First-principles data

fluorinated monoclinic HfO2(-111), with 18.3 F per nm², surface Hf atom (bonded to 3 O, 4 F and H; 2.2 Å below the adsorbate-free surface's top heavy atom) beside intact adsorbed Si2H6, coverage 0.76 per nm² by r2SCAN ΔSCF on r2SCAN+rVV10 geometries (remark: its lab check passed, but had no case like this; the surface is metastable, as it has a lower form; less sure for a transition metal in a compound) → initial-state contribution to the Hf 4f7/2 core-level shift relative to the substrate peak 0.76 eV